First-principles data

vdW-DF3-opt2 run on rhombohedral Hg₄S₂SeTe (space group R3m) finished: V/N = 29.5 Å^3/atom
DFT-HSE06 run on Si3P4 (space group P63/m) finished: V/N = 21.4 Å^3/atom
rVV10 run on Hf4S5Se3 (space group Pm) (remark: without LO-TO splitting) finished: highest optical phonon frequency at Γ = 308 1/cm
DFT-PBEsol run on rhombohedral In₅NP₄ (space group R3m), under uniaxial strain of +3% in the [0001] direction finished: calculated E_gap = 0.00 eV